Computed values

With MACE-MPA-0 (machine-learned potential), we obtain for K2 P1 Rb1 [Fm-3m, No. 225] an E_f of -0.15 eV per atom.

Calculations on NaMg2InS4 [I-42m] with DFT (PBEsol) yield an E_f of -1.13 eV per atom.

Calculations on RuP4 [C2221] with hybrid DFT (HSE06) yield an E_f of -0.58 eV per atom.

With MACE-MPA-0 (machine-learned potential), we obtain for As1 Ca1 Sn2 [P4/mmm, No. 123] an E_f of -0.40 eV per atom.

Calculations on Mg2LaYPd2Si4 [C222] with WC (remark: doubtful: it includes the strain energy of another functional's geometry) yield an E_f of -0.78 eV per atom.

With hybrid DFT (HSE06), we obtain for Al2 As1 In4 P5 [P3m1, No. 156] an E_f of -0.43 eV per atom.

Calculations on Au1 Cs1 Hg1 Te2 [Cmme, No. 67] with DFT (r2SCAN) yield an E_f of -0.57 eV per atom.

With PET-OMat-S (machine-learned potential), we obtain for Ca1 Cu1 La1 Pt1 [P3m1, No. 156] an E_f of -0.59 eV per atom.